Calculated properties

Si diffusion along the Σ3(112)[1-10] symmetric tilt GB in fcc Ir by PBEsol (remark: the same calculation in r2SCAN missed its lab check) → E<sub>seg</sub> relative to the most stable bulk Ir site (negative = bound) -0.50 eV